Calculated properties

crystal & symmetry & system & functional & surface energy γ [J/m²] & lab value \\
\hline
Ti6Al2N & P-3m1, #164 & (10-10) surface, terminated by TiAl over 2 Ti & r2SCAN meta-GGA & 1.99 & - \\
RbNaO & P4/nmm, #129 & (1 0 1) surface, terminated by Rb over Na & r2SCAN meta-GGA & 0.39 & - \\
Cu2ZrTe2Se & C2/m, #12 & (4 0 -1) surface, terminated by Te over Cu and Te & r2SCAN meta-GGA & 0.23 & - \\
Y5Si4 & Pnma, #62 & (0 1 0) surface, terminated by Si over Y & r2SCAN meta-GGA & 1.13 & - \\
layered perovskite Sr2IrO4 & - & (1 0 1) surface, terminated by O over SrO and Ir & r2SCAN meta-GGA & 1.17 & - \\
CoPtTe4 & P2/m, #10 & (1 0 0) surface, terminated by 2 Te over CoPt & r²SCAN+rVV10 & 0.33 & - \\
Ta3W & Cmcm, #63 & (1 1 0) surface, terminated by TaW over 2 Ta & r2SCAN meta-GGA & 3.21 & - \\
β-Sn & I41/amd, #141 & (1 0 0) surface, terminated by Sn over Sn & r2SCAN meta-GGA & 0.50 & Sn (I41/amd): mean surface energy 0.673 J/m² (at melting point, in vacuum, zero creep) \\
wurtz-stannite AgCd2GaSe4 & Pmn21, #31 & (0 1 0) surface, terminated by Cd2Se2 over GaSe & r²SCAN+rVV10 & 0.41 & - \\
SrMnRuAs2 & I-4m2, #119 & (0 0 1) surface, terminated by a half layer of Sr over As & r2SCAN meta-GGA & 0.76 & - \\
ZrCuGeP & P4/nmm, #129 & (1 1 2) surface, terminated by P over Zr2Cu2Ge2 & r2SCAN meta-GGA & 1.34 & - \\
NiIr & I41/amd, #141 & (0 0 1) surface, terminated by NiIr over NiIr & r2SCAN meta-GGA & 3.18 & - \\
Ca4PNSe & Cmcm, #63 & (0 1 0) surface, terminated by Ca over Ca and PSe & r2SCAN meta-GGA & 0.56 & - \\
Sr2Cu(BO3)2 & P21/c & (001) surface, ending in half a plane of Cu over O & r2SCAN meta-GGA & 0.88 & - \\
Ca2YIrO6 & P21/c & (010) surface, ending in O over O and Ca & r2SCAN meta-GGA & 1.38 & - \\
CaCO3 & P321, #150 & (10-12) surface, terminated by O over CaCO & r2SCAN meta-GGA & 0.51 & CaCO3 (R-3c): surface energy 0.23 J/m² (single crystal, solid-vapour) \\